Calculated properties

## amorphous HfO<sub>2</sub> surface with 6.7 F atoms per nm², reaction Mo(CO)6 → Mo(CO)5* + CO, A = 1.19 nm² per cell
ωB97M-V//r2SCAN+rVV10 results
remark: r2SCAN+rVV10 missed its lab check on barriers; one patch of a glass that a learned potential made; the slab has a lower form
energy of the transition state with respect to the separated reactants: 0.53 eV